DFT results

| crystal | symmetry | theory | ΔHf [eV/atom] |
|---|---|---|---|
| Sc2Ti2N3 | R-3m, No. 166 | DFT (r2SCAN) | -1.82 |
| Mn3Os2Si3 | P63/mcm, No. 193 | DFT (r2SCAN) | -0.22 |